Compound & Case & Method & Remark & Shorter of the two reacting Ru-C distances at the TS [Å] & Reacting Ru-C distance at the transition state (longer of two) [Å] & Reacting Ru···Ru separation at the saddle point [Å] \\
\hline
bare Ru(0001) surface & reaction Ru(tmm)(CO)3 → Ru(tmm)(CO)2* + CO* (Ru(tmm)(CO)3 = tricarbonyl(trimethylenemethane)ruthenium) at a full inhibitor layer of trimethoxy(propyl)silane (bound by Si(nPr)(OMe)3 → SiC6H15O3* + ½ H2; 1.9 per nm²), less one molecule per cell,, 1.57 nm² cell & r²SCAN+rVV10 & other bonds change too & 1.95 & 2.12 & 2.69 \\